DFT results

Q: What does a mean-field microkinetic model on r2SCAN+rVV10//rev-vdW-DF2 (worse than guessing on published processes) give for thermal ALD of CoSi2 on Si-terminated CoSi2(111) from CoCp(CO)2, then Si2Cl6, then H2 (doses: 10 Pa for 2 s then 100 Pa for 10 s then 100 Pa for 10 s, with 5 s purges) (remark: this model missed its lab check; growth from the precursor alone may be false; the model has no sink for the precursor's carbon, so any that stays limits growth; no growth of CoSi2, with solid C favoured; that may be false, as this functional puts deposition too far uphill)?
A: The net growth per cycle (GPC) of Co at 100 °C is 0.00 atoms/nm², the net growth per cycle (GPC) of Si at 100 °C is 0.00 atoms/nm², the net growth per cycle (GPC) of Co at 300 °C is 0.13 atoms/nm² and the net growth per cycle (GPC) of Si at 300 °C is 0.12 atoms/nm².

Q: What does a mean-field microkinetic model on optB88-vdW//rev-vdW-DF2 (worse than guessing on published processes) give for thermal ALD of CoSi on Co/Si-terminated CoSi(100) from Co(acac)2, then SiH3N(CH3)2 (doses: 10 Pa for 2 s then 100 Pa for 10 s, with 5 s purges, acac: acetylacetonate) (remark: this model missed its lab check; growth from the precursor alone may be false; the model has no sink for the precursor's carbon, so any that stays limits growth; no growth of CoSi, with solid SiO2 favoured; that may be false, as this functional puts deposition too far uphill)?
A: The net growth per cycle (GPC) of Co at 200 °C is 0.00 atoms/nm² and the net growth per cycle (GPC) of Si at 200 °C is 0.00 atoms/nm².

Task: estimate the a mean-field microkinetic model on optB88-vdW//rev-vdW-DF2 (worse than guessing on published processes) result for thermal ALD of cobalt films on Co(0001) from CoCl2, with CH3OH as the second reactant (doses: 10 Pa for 2 s then 100 Pa for 10 s, with 5 s purges) (remark: this model missed its lab check; growth may be false or begin too cold, as the functionals may put it too far downhill; no growth of Co; that may be false, as this functional puts deposition too far uphill).
Answer: net growth per cycle (GPC) of Co at 300 °C 0.056 atoms/nm²